Computed values

crystal; symmetry; case; method; remark; formation energy [eV]
Ba₂Pt₃ZnSi₄ (barium platinum zinc silicide); #115; neutral interstitial boron atom, 30-atom supercell, elemental reference states; hybrid DFT (HSE06); doubtful: it includes the strain energy of another functional's geometry; 1.1
intermetallic TaNi₇; #187; neutral nickel-site vacancy (site 3 of 3), tantalum-rich, 24 atoms/cell; DFT-PBEsol; -; 1.6